Simulation summary

We ran HSE06 on the gold tantalum selenide Au₃TaSe₄ (P4̄3m, #215) and found that its bulk modulus B_0 is 31 GPa.

When KTlCdSnTe₄ (I222, #23) is calculated with PBEsol, the transverse sound velocity v_t of the polycrystalline aggregate is 1.454 km/s and the Debye characteristic temperature from elastic data is 151.4 K.

When the (112̄0) facet of In₃GaPSb₃ (R3m, #160) (6.6 Å thick) is calculated with r2SCAN, the CBM depth below vacuum is 4.42 eV.

We ran HSE06 on Mn4AuC2As (P-6m2) and found that its calculated E_g is 0.00 eV.